{"formula": "titanium monosilicide", "sg": "No. 62", "case": "I bound to the Si vacancy, I with 7 Ti and 3 Si neighbors", "xc": "DFT (r2SCAN)", "I vibrational energy ħω (lowest of three modes, frozen host lattice) [meV]": 20, "ħω_2 of I in the frozen host (ω_1 ≤ ω_2 ≤ ω_3) [meV]": 21, "highest of the three localised-mode energies of iodine (frozen host) [meV]": 22}
{"formula": "amorphous Ga-Zn mixed oxide with a molar Ga-to-Zn ratio of 1:5", "case": "O atom (bonded to 4 Zn; 2.69 Å from the defect) at an O vacancy with one H 2.1 Å away (charge -1; as H on metal; the missing O was bonded to 1 Ga and 2 Zn; the metals nearest to the vacant site are Ga at 1.4 Å, Zn at 1.7 Å, Zn at 1.7 Å, Zn at 2.9 Å and Ga at 3.2 Å)", "xc": "LAK on r²SCAN geometries", "remark": "such values missed their lab check; a learned potential made the glass; metals trap two of the electrons, and in HSE06 such forms are almost never as stable as charge +1; the sign means little, as η is near 1", "oxygen-17 quadrupolar coupling C_Q [MHz]": 1.64}
{"formula": "fluorinated (-111)-oriented slab of monoclinic ZrO2 with 18.0 × 10¹⁴ fluorine atoms per cm²", "case": "ligand transfer F* + Ga(CH3)3 → CH3* + GaF(CH3)2, which hands CH3 to a top Zr atom (originally bonded to 5 F and 3 O), 1.33 nm² slab cell", "xc": "transition-state theory on rev-vdW-DF2//r²SCAN+rVV10", "remark": "r2SCAN+rVV10 missed its lab check on barriers; a lower path may exist; the products lie above the transition state; the starting site has a lower form; the surface is metastable, as it has a lower form", "log10 of the reaction rate per free site (s⁻¹) from the gas at 1 Torr and 150 °C": -4.0, "log10 of the reaction rate per free site (s⁻¹) from the gas at 1 Torr and 250 °C": -3.4, "log10 of the reaction rate per free site (s⁻¹) from the gas at 1 Torr and 350 °C": -2.9, "log10 of the rate coefficient in s⁻¹ for crossing the activation barrier from the adsorbed state, 150 °C": 3.9, "log10 of the rate coefficient in s⁻¹ for crossing the activation barrier from the adsorbed state, 250 °C": 5.3, "log10 of the rate coefficient in s⁻¹ for crossing the activation barrier from the adsorbed state, 350 °C": 6.3}
{"formula": "adsorbate-free Rh(111) surface", "case": "ordered monolayer of the phosphonic acid C10H6F17O3P (R-PO(OH)2 → RPO3H* + ½ H2, R = 1H,1H,2H,2H-perfluorodecyl), coverage 2.68 molecules nm⁻², 1 per surface cell", "xc": "rev-vdW-DF2", "remark": "this kind of calculation missed its lab check; such changes were mostly too negative", "Φ_coated − Φ_uncoated [eV]": -0.09}